| formula | symmetry | system | theory | remark | isotropic ⁹¹Zr HFCC [MHz] |
|---|---|---|---|---|---|
| monoclinic ZrO2 | P21/c | La on Zr's site, charge 0, spin 1/2, about C1 symmetry, nucleus: Zr with 7 O at 2.03 to 2.33 Å, 3.93 Å from the atom with the most spin | HSE | a lower, rearranged state exists; the isotropic part is numerically unsure by about 3 MHz; the isotropic part lacks core polarization | -6.15 |